{"compound": "Ta2O5", "space_group": "C2/m", "system": "ε_[100] = -2.4%, uniaxial", "experiment": "unstrained Ta2O5 (phase not stated): band gap = 4.2 eV (300 K)", "method": "DD-r²SCANH", "calculated band-gap energy [eV]": 5.67}
{"compound": "C6H4Br2O2S", "space_group": "Pc", "system": "+2% equibiaxial strain in (001), other strain components zero", "method": "rVV10", "calculated band-gap energy [eV]": 2.65}
{"compound": "ZrNbSnS6", "space_group": "P3m1", "method": "HSE", "calculated band-gap energy [eV]": 0.00}
{"compound": "Ga3BAs4", "space_group": "P3m1", "method": "r²SCAN", "remark": "doubtful: the gap is so narrow that the bands may be crossed or inverted", "calculated band-gap energy [eV]": 0.11}